Computed values

compound	space group	system	functional	remark	result
hexagonal TaAl5	#182	Hg on the Al site (Hg_{Al}) (site 2 of 3), dopant: Hg, 3.33%	r2SCAN+SOC	-	mean density of states in a window of roughly ±0.4 eV centred on E_F 0.422 states/eV per atom
trigonal HfB2	#164	neutral N in an interstitial position (N_{i}), periodic cell with 54 atoms	DFT (LDA)	-	mean density of states in a window of roughly ±0.4 eV centred on E_F 0.122 states/eV per atom
rhombohedral NiCuAl5	#160	-	DFT-PBEsol	-	mean density of states in a window of roughly ±0.4 eV centred on E_F 0.390 states/eV per atom
triclinic ordered Sn0.25Ge0.375Si0.375	#1	Sb on the Ge site (Sb_{Ge}) (site 2 of 6), 1 of 12 replaced	DFT-r2SCAN	-	mean density of states in a window of roughly ±0.4 eV centred on E_F 0.122 states/eV per atom
monoclinic TaNbWSe5S	#8	-	r2SCAN+D3(BJ)-ATM	doubtful: the average over energy may be far from the value at the Fermi level itself, and can even change the other way	mean density of states in a window of roughly ±0.4 eV centred on E_F 0.315 states/eV per atom
rhombohedral Ti3N2	#167	C on the N site (C_{N}), dopant: C, 25%	DFT-r2SCAN	-	mean density of states in a window of roughly ±0.4 eV centred on E_F 0.564 states/eV per atom
MnCoSn2	Fm-3m	-	vdW-DF	not the ground state	mean density of states in a window of roughly ±0.4 eV centred on E_F 1.179 states/eV per atom; degree of spin polarisation around E_F -40.10 %; largest atomic spin magnetic moment 2.663 μB
trigonal TaW2MoN4	#156	-	revPBE	-	mean density of states in a window of roughly ±0.4 eV centred on E_F 0.353 states/eV per atom
tetragonal Ru2CoCuAl8	#123	-	r2SCAN+rVV10	-	mean density of states in a window of roughly ±0.4 eV centred on E_F 0.331 states/eV per atom
TiVRuC	P-3m1	Ir substituting for Ru, 12.5% Ir	DFT-PBEsol	-	mean density of states in a window of roughly ±0.4 eV centred on E_F 0.694 states/eV per atom
TaNbSSe3	P3m1	neutral Ta vacancy, 24-atom cell	DFT (LDA)	-	mean density of states in a window of roughly ±0.4 eV centred on E_F 0.586 states/eV per atom
orthorhombic WNiSi	#38	-	DFT-PBEsol	-	mean density of states in a window of roughly ±0.4 eV centred on E_F 0.592 states/eV per atom
A15 Nb3Ir	-	Zr on the Nb site (Zr_{Nb}), 1 of 24 replaced	DFT-PBEsol	-	mean density of states in a window of roughly ±0.4 eV centred on E_F 0.748 states/eV per atom
trigonal Ti3NbAl2C2	#156	neutral vacancy on the Al sublattice (V_{Al}) (next to 6 Al, 3 Nb and 3 Ti), periodic cell with 32 atoms	DFT (LDA)	-	mean density of states in a window of roughly ±0.4 eV centred on E_F 0.492 states/eV per atom
tetragonal ThNi2B2C	#139	Cu on the Ni site (Cu_{Ni}), 1 of 10 replaced	r2SCAN+rVV10	-	mean density of states in a window of roughly ±0.4 eV centred on E_F 0.481 states/eV per atom
PtAuZn2Ge2	R3m	Si substituting for Ge (next to 1 Au, 3 Pt and 6 Zn), 1 in 8	DFT-PBEsol	-	mean density of states in a window of roughly ±0.4 eV centred on E_F 0.369 states/eV per atom
monoclinic ordered Sn0.1Ge0.9	#8	Ga on the Ge site (Ga_{Ge}) (site 5 of 9), 1 of 27 replaced	GFN1-xTB (tight binding)	-	mean density of states in a window of roughly ±0.4 eV centred on E_F 0.134 states/eV per atom
rhombohedral Pt2In3Sn	#160	-	DFT-PBE	-	mean density of states in a window of roughly ±0.4 eV centred on E_F 0.395 states/eV per atom
tetragonal ZrCuSiP	#129	-	DFT (LDA)	-	mean density of states in a window of roughly ±0.4 eV centred on E_F 0.185 states/eV per atom
monoclinic Co3Ni3Sn4Te2S2	#8	-	DFT-r2SCAN	-	mean density of states in a window of roughly ±0.4 eV centred on E_F 0.633 states/eV per atom
LaFe4P12	Im-3	-	revTPSS	doubtful	mean density of states in a window of roughly ±0.4 eV centred on E_F 0.288 states/eV per atom
rhombohedral Nb2CN	#166	Ti on the Nb site (Ti_{Nb}), dopant: Ti, 25%	DFT-r2SCAN	-	mean density of states in a window of roughly ±0.4 eV centred on E_F 0.332 states/eV per atom
Nb2CAs MAX phase	P63/mmc	-	vdW-DF-cx	-	mean density of states in a window of roughly ±0.4 eV centred on E_F 0.358 states/eV per atom
TiMoCS	P-6m2	P substituting for S (next to 6 Mo), 12.5% P	DFT-r2SCAN	-	mean density of states in a window of roughly ±0.4 eV centred on E_F 0.451 states/eV per atom